| formula | symmetry | system | functional | calculated bandgap [eV] | experiment |
|---|---|---|---|---|---|
| In3Ga4P6As | Cm | - | LAK | 1.90 | - |
| Pb4MnSe4Te | I-4 | - | HSE06 | 1.04 | - |
| KRhSe2 | R-3m | +1% uniaxial strain along [0001] | mBJ | 1.54 | - |
| alpha-cristobalite GeO2 | P41212 | under uniaxial strain of -2.4% in the [110] direction, other dimensions fixed | B3PW91 | 5.57 | unstrained GeO2 (rutile, P42/mnm): band gap = 4.68 eV |
| Cs2HfF4Br2 | C2/m | - | DD-RSH-CAM | 8.51 | - |
| LiSbO3 | R-3c | - | r2SCAN+SOC | 2.80 | - |
| ordered Zn4Al0.5Ga0.5 | C2/m | -0.5% biaxial strain parallel to (001) | r2SCAN | 0.00 | - |
| aluminum hydride (Al5H9) | I4mm | - | r2SCAN+D3(BJ) | 2.40 | - |
| chalcopyrite CuGaSe2 | - | -1.6% biaxial strain parallel to (110) | r2SCAN | 0.65 | unstrained CuGaSe2 (I-42d): band gap = 1.68 eV (bulk) |
| lead tantalum oxide (PbTa7O9) | P4/mmm | - | HSE06 | 0.00 | - |
| MgGa2SiAs4 | Aem2 | - | LC-ωPBE | 5.62 | - |
| ordered HgS0.5Te0.5 | Pmc21 | - | vdW-DF3-opt2 | 0.00 | - |